Calculated properties

With MACE-MPA-0 (machine-learned potential), we obtain for monoclinic Mo₂W₃Nb₂ (C2/m, #12) an atomic volume of 16.5 A^3/atom.
With DFT (PBEsol), we obtain for neutral antisite Ru on the Cu sublattice (Ru_Cu) in tetragonal Al₄CuRu (I422, #97) (24 atoms/cell) a N(E) within ~0.4 eV of EF of 0.494 states/eV per atom.
With DFT (PBEsol), we obtain for orthorhombic PtRu₃ (Imm2, #44) an average bond length from Pt to its 12 closest atoms of 2.692 Å.
Calculations on Au substituting for Cd in Li2CdPb (Fm-3m) (1 in 8) with DFT (PBEsol) (remark: doubtful) yield a N(E) within ~0.4 eV of EF of 0.297 states/eV per atom.
With DFT (PBE), we obtain for the (1 1 0) tetragonal PdCoGeSi surface (P4mm, #99) (7.0 Å slab) a mean nearest-neighbor separation of 2.363 Å, a slab thickness d between the centres of the outermost atoms of 4.933 Å and a minimum nearest-neighbour distance of 2.219 Å.
Calculations on As replacing S (As_S) (site 1 of 3) in wurtzstannite SnZnAg₂S₄ (sublattice concentration 1/16) with DFT (LDA) yield a net spin magnetic moment per cell of 0.923 μ_B and a max. atomic spin moment ms of 0.408 μ_B.
Calculations on orthorhombic Al₂In₃P₅ (Imm2, #44) with PET-MAD-S 1.6 (machine-learned potential) yield an enthalpy of formation of -0.51 eV per atom.
Calculations on the (1 1 0) orthorhombic CuPtO₂ surface (Pmna, #53) (6.6 Å slab) with DFT (PBEsol) yield a N(E) within ~0.2 eV of EF of 0.733 states/eV per atom.
Calculations on a neutral Se vacancy in MoNbS2Se2 (P-6m2) (24-atom cell) with PBE+D3(BJ) yield a mean outward relaxation of the nearest neighbours around the defect of 0.124 Å and a maximum atomic displacement in the host lattice of 0.175 Å.
With HSE06@PBE, we obtain for the (110) surface of CsTlClI (P4mm) (17.1 Å film) a conduction band minimum below the vacuum level of 1.94 eV.
Calculations on the (1 1 0) chalcopyrite ZnGeP₂ surface (7.8 Å slab) with r2SCAN+D3(BJ) yield an ionisation energy of 5.56 eV.
With PBE+D3(BJ), we obtain for an isolated sheet of monoclinic Bi₃SbTe₆ (Pm, #6) (1L) a cleavage energy of 0.46 J/m^2.